Crystal & Space group & Case & Functional & Remark & Result \\
\hline
Hf2ZrC3 (10-10) surface & P-3m1 & 11.3 Å film & GGA-PBEsol & - & N(E) within ~0.2 eV of E_F 0.480 states/eV per atom \\
NbP & P-6m2 & - & r²SCAN & - & N(E) within ~0.2 eV of E_F 0.207 states/eV per atom; Fermi velocity averaged over the Fermi surface 3.459 10⁵ m/s \\
PtNiAl2 (1 0 0) surface & Pmn21 & 4.1 Å film & GGA-PBE & - & N(E) within ~0.2 eV of E_F 0.527 states/eV per atom \\
L12 Fe3Pt (1 1 1) surface & - & 6.4 Å film & GGA-PBEsol & - & N(E) within ~0.2 eV of E_F 1.303 states/eV per atom; DOS spin polarization near E_F -66.83 %; highest spin magnetic moment among all atomic sites 2.783 μB \\
C40 NbSi2 & P6222 & - & DFT-LDA & - & N(E) within ~0.2 eV of E_F 0.392 states/eV per atom \\
SnGe & - & film, in (100) orientation,, about 11 Å thick & r²SCAN & doubtful & N(E) within ~0.2 eV of E_F 0.372 states/eV per atom \\
Ag (0001) surface & R-3m & 7.3 Å film & WC+SOC & doubtful & N(E) within ~0.2 eV of E_F 0.310 states/eV per atom \\
CoNi2Al3 (10-10) surface & P-3m1 & 14.0 Å film & GGA-PBEsol & - & N(E) within ~0.2 eV of E_F 0.620 states/eV per atom \\
CaSiTe3 & R3m & two-dimensional structure, 2 layers & rev-vdW-DF2 & - & N(E) within ~0.2 eV of E_F 0.684 states/eV per atom \\
ScNbPS2 & R3m & two-dimensional structure, 1 layer & PBE+D3(BJ) & - & N(E) within ~0.2 eV of E_F 0.426 states/eV per atom \\
RuCuAl4 & R-3m & - & r²SCAN & - & N(E) within ~0.2 eV of E_F 0.356 states/eV per atom \\
MnP-type NiSi (0 0 1) surface & Pnma & 11.2 Å film & r²SCAN & - & N(E) within ~0.2 eV of E_F 0.346 states/eV per atom \\
PdNiSi2 (1 0 0) surface & P21 & 9.0 Å film & GGA-PBEsol & - & N(E) within ~0.2 eV of E_F 0.342 states/eV per atom \\
Heusler LuCu2In & Fm-3m & (110) surface, 9.3 Å film & GGA-PBE & - & N(E) within ~0.2 eV of E_F 0.522 states/eV per atom \\
TiSe (1 0 0) surface & Pnma & 9.6 Å film & GGA-PBEsol & doubtful: the cells may differ in a second way, such as a distortion that only some of them made, so their differences needn't come from the stated change & N(E) within ~0.2 eV of E_F 0.807 states/eV per atom \\
LiPd2Sb (1 1 0) surface & Fm-3m & 11.3 Å film & WC & - & N(E) within ~0.2 eV of E_F 0.416 states/eV per atom \\
Ir2Ni & - & (0001) film, about 13 Å thick ({111} on the underlying cubic axes) & r²SCAN & - & N(E) within ~0.2 eV of E_F 0.982 states/eV per atom; DOS spin polarization near E_F 11.77 %; highest spin magnetic moment among all atomic sites 0.905 μB \\
TiCrP (10-10) surface & P-62m & 16.5 Å film & DFT-LDA & doubtful & N(E) within ~0.2 eV of E_F 0.683 states/eV per atom \\
Ti2BC (1 0 0) surface & P21/m & 8.7 Å film & r²SCAN & - & N(E) within ~0.2 eV of E_F 0.332 states/eV per atom \\
Zr2TiN3 & P-3m1 & (10-10) surface, 10.9 Å film & GGA-PBEsol & - & N(E) within ~0.2 eV of E_F 0.412 states/eV per atom \\
V3B4 & Immm & (100) surface, 5.9 Å film & GGA-PBEsol & - & N(E) within ~0.2 eV of E_F 0.525 states/eV per atom \\
PtPdS4 & P2/m & - & GGA-PBE & - & N(E) within ~0.2 eV of E_F 0.207 states/eV per atom \\
Co2NiSi6 (1 0 0) surface & Immm & 5.6 Å film & DFT-LDA & - & N(E) within ~0.2 eV of E_F 0.503 states/eV per atom \\
GeSb2Se2Te2 & R-3m & - & r²SCAN+rVV10 & - & N(E) within ~0.2 eV of E_F 0.114 states/eV per atom \\
TaRu2Al (1 1 0) surface & P4/mmm & 8.8 Å film & r²SCAN & - & N(E) within ~0.2 eV of E_F 0.540 states/eV per atom \\
Nb2Mo3 (1 1 0) surface & I4/mmm & 4.5 Å film & rev-vdW-DF2 & - & N(E) within ~0.2 eV of E_F 1.269 states/eV per atom \\
MnAu2Al & Fm-3m & - & RPBE & - & N(E) within ~0.2 eV of E_F 0.407 states/eV per atom; Fermi velocity averaged over the Fermi surface 7.980 10⁵ m/s; DOS spin polarization near E_F -29.67 %; highest spin magnetic moment among all atomic sites 3.798 μB \\
AlNbN2 (11-20) surface & R-3m & 4.3 Å film & r²SCAN & - & N(E) within ~0.2 eV of E_F 0.298 states/eV per atom \\
TaMo2 & Fmmm & - & GGA-PBEsol & - & N(E) within ~0.2 eV of E_F 0.507 states/eV per atom; Fermi velocity averaged over the Fermi surface 7.791 10⁵ m/s \\
Ta2NbIr (1 1 0) surface & Fm-3m & 9.0 Å film & GGA-PBEsol & - & N(E) within ~0.2 eV of E_F 0.776 states/eV per atom \\
PtNiSi2 & - & film, in (010) orientation,, about 11 Å thick (on the ordered crystal's own axes) & GGA-PBEsol & - & N(E) within ~0.2 eV of E_F 0.340 states/eV per atom \\
YCl & R-3m & - & rev-vdW-DF2 & - & N(E) within ~0.2 eV of E_F 1.646 states/eV per atom; Fermi velocity averaged over the Fermi surface 0.924 10⁵ m/s \\